Co2Fe2SrBaP4 [C222], (2,2) superlattice by r2SCAN meta-GGA -> mean distance from Sr to its 20 nearest neighbours 3.476 Å